1. KBiTi2O6 [Pmma]: HSE06 calculated band gap 4.32 eV; vs lab value: K0.5Bi0.5TiO3 (alloy, P4mm): optical gap = 3.01 eV (ceramic, direct, (αhν)^2 plot, UV-visible Tauc plot)
2. Ca5Mn3O8 [F222]: r2SCAN+rVV10 largest atomic moment 4.23 μB, magnetisation 0.00 T, lead of parallel spins over the best other order -21 meV per magnetic atom
3. LiCN [Pmmn]: r²SCAN density 1.53 g/cm³, energy above competing phases 352 meV/atom, cohesive energy 4.95 eV/atom; vs lab value: LiCN (Pnma): density = 1.075 g/cm³ (298 K)
4. magnesium zinc titanium oxide MgZnTi<sub>2</sub>O<sub>6</sub> [R3]: r²SCAN calculated least direct gap 3.75 eV
5. LaCuS2 [P21/c]: HSE06 calculated band gap 2.19 eV
6. RbKBi2O4 [C2]: r2SCAN with spin-orbit coupling spin splitting at the valence edge in r2SCAN 0.000 meV, Rashba coefficient of the valence edge in r2SCAN 0.03 eV Å, spin splitting at the conduction edge in r2SCAN 8 meV, Rashba coefficient of the conduction edge in r2SCAN 0.12 eV Å, share of the conduction edge's spins on one axis in r2SCAN 86 %
7. tin selenide SnSe<sub>2</sub> [P-3m1]: GGA-PBE magnetic moment 0.00 μB per atom
8. Sc2PbN [P63/mmc]: r²SCAN magnetic moment 0.00 μB per atom
9. Na<sub>3</sub>Au<sub>2</sub>O<sub>4</sub>F [C2/m]: r²SCAN calculated least direct gap 2.04 eV
10. cesium cobalt oxide Cs<sub>2</sub>Co<sub>2</sub>O<sub>5</sub> [Cmc2<sub>1</sub>]: r2SCAN+U largest atomic moment 2.79 μB, magnetisation 0.00 T, lead of parallel spins over the best other order -276 meV per magnetic atom
11. cesium lithium iridium selenide CsLiIr<sub>2</sub>Se<sub>4</sub> [P6<sub>3</sub>/mmc]: GGA-PBE calculated least direct gap 1.02 eV
12. thallium nickel chromium chloride Tl<sub>2</sub>NiCrCl<sub>6</sub> [P4/mmm]: r2SCAN+U magnetic moment 0.20 μB per atom
13. EuTiO3Cl [C2/m]: r²SCAN volume 15.4 Å³ per atom
14. rubidium lithium vanadium oxide Rb<sub>2</sub>LiVO<sub>4</sub> [Cmc2<sub>1</sub>]: r2SCAN+rVV10 magnetic moment 0.00 μB per atom
15. RbLi2NbS4 [I-42m]: r²SCAN volume 24.9 Å³ per atom
16. cesium silver nickel fluoride Cs<sub>2</sub>AgNiF<sub>6</sub> [Pmc2<sub>1</sub>]: r2SCAN+U volume 16.2 Å³ per atom